With rev-vdW-DF2, we obtain for the surface reaction CH3OH_ads → CH3O_ads + H_ads on Mo(110) with 2.9 × 10¹⁴ cm⁻² of preadsorbed (CH3)3CN (1.75 nm² cell) (remark: this method missed its lab check on clean surfaces' barriers) an activation barrier from the adsorbed reactant of 0.22 eV and a reverse activation barrier from the separately adsorbed products of 1.89 eV. With ωB97X-D3(BJ), we obtain for the transition state of the gas-phase protolysis Pt(CH3O)(MeCp)(CH3)2 + CH3OH → Pt(CH3O)2(MeCp)(CH3) + CH4 (singlet path) a magnitude of the imaginary frequency of 1013 cm-1, a Pt-H distance (additional bond between the two reactants) of 1.85 Å, a Pt-H Mayer bond order (additional bond between the two reactants) of 0.14 and a total Hirshfeld charge on the first reactant's atoms of 0.17 e. Calculations on the Au_Si–Se_Si complex in diamond cubic elemental silicon [Fd-3m, no. 227] (net spin 2 μB at charge +1 and 1 μB at charge 0) with DD-r2SCAN (remark: the spin is unsure; such barriers missed their lab check, and real ones can be far lower) yield a Marcus capture barrier (electron capture at charge +1) of 0.37 eV and a Marcus capture barrier (hole capture at charge 0) of 0.20 eV. With PBEsol on HSE06 geometries, we obtain for the Hf_Al–V_Al complex in theta-aluminium oxide (charge -1, spin 1/2, on the Al site with 4 O at a mean 1.77 Å and the Al site with 6 O at a mean 1.93 Å, about Cs symmetry, nucleus: O with 4 Al at 1.80 to 2.07 Å, 2.62 Å from the atom with the most spin, mean of 2 alike) an isotropic ¹⁷O hyperfine coupling a of -4.62 MHz, an axial ¹⁷O hyperfine coupling b (A∥ = a + 2b) of -7.41 MHz, a quadrupole coupling eQVzz/h of ¹⁷O of -0.88 MHz and a net spin on the atom (in its Voronoi cell) of 0.043 electrons. Calculations on Fe_Sn in rutile stannic oxide (in its lowest form at each charge) with r²SCAN (remark: not checked against measurements) yield a transition level above valence band (0/-1) of 0.77 eV, a pressure coefficient of the transition level's height above the valence band (0/-1) of 22 meV/GPa and a pressure coefficient of the transition level's depth below the conduction band (0/-1) of 32 meV/GPa. With DD-PBE0 on HSE06 geometries, we obtain for the Zr_Si–Li_i complex in quartz (silicon dioxide) [P3221, no. 154] (charge 0, spin 1/2, about C2 symmetry, nucleus: Zr with 4 O at 1.95 to 2.08 Å, part of the defect and with the most spin) (remark: hardly checked against measurements for such a metal; much of the isotropic part may be the PAW potential's error; the isotropic part is numerically unsure by about 3 MHz; the orbital term is left out, and may be large; the isotropic part lacks core polarization) an isotropic ⁹¹Zr hyperfine coupling a of -191 MHz. With r²SCAN, we obtain for the C_O–V_O complex in ferroelectric orthorhombic hafnium dioxide (charge -4, at a 3-fold site of O, C1 symmetry, atom: the defect's C, with 4 Hf as neighbours) an on-site force constant (stiffest axis, with all other atoms held) of 28.6 eV/Å², an on-site force constant (middle axis, with all other atoms held) of 22.8 eV/Å² and an on-site force constant (softest axis, with all other atoms held) of 9.36 eV/Å². With HSE06 (relaxed in HSE06), we obtain for the fluorine-on-oxygen substitutional defect in amorphous indium-gallium-zinc oxide (In:Ga:Zn molar ratio of 1:4:1) (at an O site originally bonded to Ga at 1.85 Å, Ga at 1.90 Å, Ga at 2.13 Å, Zn at 2.20 Å) (remark: a learned potential made the glass; not checked against measurements; one site in one model) a Fermi level, counted upwards from the conduction band minimum, at which the ion takes two electrons and parts into a neutral O vacancy and a distant ion (charge +1) of 0.43 eV. With collision-limit rate theory on r2SCAN-D4//ωB97X-D3(BJ), we obtain for the gas-phase protolysis WOF4 + CH3C(O)OH → WO(CH3C(O)O)F3 + HF (remark: the same calculation in ωB97M-V missed its lab check on rates; no saddle was found, and the real rate may be far lower; a second search found a slower path, over a saddle) a log10 of an upper bound on the rate constant in cm³ molecule⁻¹ s⁻¹ (100 °C, high-pressure limit) of -11.8, a log10 of an upper bound on the rate constant in cm³ molecule⁻¹ s⁻¹ (200 °C, high-pressure limit) of -11.5, a log10 of an upper bound on the rate constant in cm³ molecule⁻¹ s⁻¹ (300 °C, high-pressure limit) of -11.3 and a log10 of an upper bound on the rate constant in cm³ molecule⁻¹ s⁻¹ (400 °C, high-pressure limit) of -11.1. Calculations on an ordered monolayer of the phosphonic acid C6H7O3P (R-PO(OH)2 → RPO3H* + ½ H2, R = phenyl) on bare Pd(111) substrate (4.36 molecules per nm², 2 per cell) with r2SCAN+rVV10 on rev-vdW-DF2 geometries (remark: not checked against measurements; r2SCAN+rVV10's magnetism here may be an artefact; without spin, though the layer may be magnetic) yield a reaction energy per molecule (from the uncoated surface and the gas, negative if favourable) of -1.53 eV. Calculations on the band of the Mo-Cl stretch of Cl bonded to Mo (mixed with the skeletal bend at Mo bonded to Cl, Ge and two O; one mode per cell) at the reacting site after the step Ge-H* + MoO2Cl2 → Ge-MoO2Cl* + HCl on hydrogen-terminated germanium (111) with one hydrogen atom on every surface atom (1.2 nm² cell) with PBEsol (remark: the product may have lower forms) yield a mean length of the stretching bonds of 2.249 Å. With transition-state theory with Eckart tunneling on r2SCAN-D4//ωB97X-D3(BJ), we obtain for the exchange reaction SiHF3(g) + AlH3(g) → SiH2F2(g) + AlH2F(g) (remark: not checked against measurements; overstated, as the saddle lies below the reactants) a log10 of the rate constant in cm³ molecule⁻¹ s⁻¹ (100 °C, high-pressure limit) of -12.3, a log10 of the rate constant in cm³ molecule⁻¹ s⁻¹ (200 °C, high-pressure limit) of -12.5, a log10 of the rate constant in cm³ molecule⁻¹ s⁻¹ (300 °C, high-pressure limit) of -12.6 and a log10 of the rate constant in cm³ molecule⁻¹ s⁻¹ (400 °C, high-pressure limit) of -12.6. Calculations on gaseous LaH(iPr)2 (name: hydridodiisopropyllanthanum) with ωB97M-V//ωB97X-D3(BJ) yield a La 6s share of the extra electron's orbital in the rearranged anion of 36 %, a La 5d share of the extra electron's orbital in the rearranged anion of 29 %, a share of the extra electron's orbital in the rearranged anion that lies outside the free atoms' occupied shells of 28 % and a root-mean-square radius of the extra electron's orbital in the rearranged anion of 3.0 Å. Calculations on an N dangling bond (backed by two Si and one Ga) (charge +1; 1.4 Å into the amorphous Si3N4 from the interface at the metal face (0001) of Al0.25Ga0.75N; nearest its centre are N at 0.0 Å, N at 1.5 Å and Si at 1.9 Å) in a stack of Si3N4/Al0.25Ga0.75N (polar faces) with PBEsol on HSE06 geometries (remark: atoms' shifts narrowly missed their lab check; one small model of the interface) yield an initial-state N 1s binding-energy shift caused by the defect (one atom 0.0 Å from the defect's centre) of 2.33 eV, an initial-state N 1s binding-energy shift caused by the defect (one atom 1.5 Å from the defect's centre) of 3.47 eV, an initial-state Si 2p binding-energy shift caused by the defect (one atom 1.9 Å from the defect's centre, the lower in value of 2 sorts there) of 0.45 eV, an initial-state Si 2p binding-energy shift caused by the defect (one atom 1.9 Å from the defect's centre, the higher in value of 2 sorts there) of 0.59 eV, an initial-state Ga 2p binding-energy shift caused by the defect (one atom 2.1 Å from the defect's centre) of 0.57 eV and an initial-state Si 2p binding-energy shift caused by the defect (one atom 2.7 Å from the defect's centre) of 0.85 eV. With r2SCAN molecular dynamics, we obtain for the recoil ejection of WH from the surface of (110)-oriented tungsten with 21.2 × 10¹⁴ hydrogen atoms/cm² added to its bare surface (kick along the outward normal to the group WH as a whole with ligands that it shared with its neighbours, which has 10 W-W, 3 W-H and 1 H-W bonds to the surface and whose W lies 1.21 Å below the highest atom, 0.85 nm² cell at 0 K) (remark: not checked against measurements) an outward kinetic energy left to the WH4 once it has escaped (estimated after a recoil of 10.95 eV) of 0.09 eV and an outward kinetic energy left to the WH4 once it has escaped (estimated after a recoil of 16.32 eV) of 5.65 eV. Calculations on F_i in zinc-blende Ge0.5Si0.5 [F-43m, no. 216] (ordered model, charge +1, no free-carrier scattering, 1e20 defects/cm³) with r2SCAN + T-matrix and Boltzmann transport (remark: this method missed its lab check on dopants that give free carriers; the real, disordered material conducts heat much less well; rough, as an atom is too loosely held to be harmonic; its structure depends on the supercell's size) yield a lattice thermal conductivity at 300 K (with only the defect's force-constant change, as if it had no mass) of 52.2 W/(m K). Calculations on Ru occupying Si sites at the coincidence-lattice interface of tetragonal WSi2(110) against Ti-terminated TiN(111) (substituting for Si 1.4 Å from the interface plane, one solute atom per 0.71 nm², matched at 4:9 surface cells, rotated by 0.2°, TiN strained by 1.2% and 0.4%) with r²SCAN (remark: not checked against measurements; an idealized interface, with no sites tried inside the TiN) yield a segregation energy from a substitutional site in bulk WSi2 (negative if bound) of -1.42 eV. With ωB97M-V//ωB97X-D3(BJ), we obtain for the gas-phase dissociative electron attachment e⁻ + PH(NEt2)2 → PH(NEt2) + NEt2⁻ (remark: not checked against measurements) a thermochemical threshold energy at 0 K of 2.16 eV. Calculations on the Ca_Y–Ge_Y complex in bixbyite yttrium(III) oxide (charge +2, spin 1, on the Y site with 6 O at a mean 2.28 Å and the Y site with 6 O at a mean 2.28 Å, about C1 symmetry, nucleus: Ge with 4 O at 1.78 to 1.80 Å, part of the defect, 2.91 Å from the atom with the most spin) with PBEsol on HSE06 geometries (remark: the isotropic part lacks core polarization) yield an isotropic ⁷³Ge hyperfine coupling a of 2.02 MHz and an axial ⁷³Ge hyperfine coupling b (A∥ = a + 2b) of -0.05 MHz. With RPBE at r2SCAN's lattice, we obtain for S_O in ordered Hf0.5Zr0.5O2 [Pc, no. 7] (polar orthorhombic phase, Hf and Zr in alternate (001) planes, charge +2, at a 3-fold site of O, C1 symmetry) a bond length S-O (at the defect) of 1.717 Å. Calculations on atomic I adsorbed on Al-terminated θ-CuAl2(001) precovered with 6.8 I per nm² (1.46 nm² cell) with RPBE//rev-vdW-DF2 (remark: the same calculation in rev-vdW-DF2 missed its lab check on clean surfaces; the surface itself rearranges) yield an adsorption energy (negative if bound) of -0.62 eV and a change in adsorption energy from the clean surface (positive if weaker) of 1.76 eV. Calculations on (0001)-oriented wurtzite Al0.86B0.14N between short-circuited niobium-terminated NbN(111) electrodes (8 cation planes thick, ordered alloy with zigzag chains of the rarer cation, rock-salt NbN strained to fit the film, single domain, planes counted from the interface that the polarization points away from) with r2SCAN+rVV10 (remark: not checked against measurements; an electrode reconstructed; an interface reacted) yield a mean cation Bader charge in cation plane 1 of 2.35 e, a mean cation Bader charge in cation plane 2 of 2.36 e, a mean cation Bader charge in cation plane 3 of 2.36 e, a mean cation Bader charge in cation plane 4 of 2.36 e, a mean cation Bader charge in cation plane 5 of 2.36 e and a mean cation Bader charge in cation plane 6 of 2.36 e. Calculations on a substitutional S at the N dangling-bond site (two Si neighbours) close to the Si3N4/GaN polar-face interfaces (2.7 Å into the amorphous Si3N4 from interface 1, the Ga face, (0001), of GaN against Si3N4) with r²SCAN (remark: one site in one model; not checked against measurements) yield a passivation reaction energy (negative if exothermic) exchanging atoms with orthorhombic S8 and N2 molecules (Fermi level at mid-gap of GaN) of 0.60 eV. Calculations on Ag-segregated Ru(0001)/TaN(0001) coincidence interface, with TaN in the WC prototype and Ta-terminated (one solute atom per 1.01 nm², matched at 16:13 surface cells, rotated by 13.9°, TaN strained by 2.2% and 2.2%) with PBEsol (remark: not checked against measurements; an idealized interface, with no sites tried inside the TaN) yield a segregation energy from a substitutional site in bulk Ru (negative if bound) (most stable site) of -0.69 eV.